Simulation summary

Crystal	Symmetry	Method	Result
Re2O5(SO4)2	Pba2	r2SCAN+rVV10	electron effective mass along b 9.6 m_0; electron effective mass along a 16 m_0
Ca2MnSbO6	P-1	r2SCAN+U	conduction-band effective mass at 5° to the b direction 1.7 m_0; effective mass of electrons at an angle of 19° to [10−1] 1.9 m_0; effective mass of electrons at an angle of 8° to [101] 2.3 m_0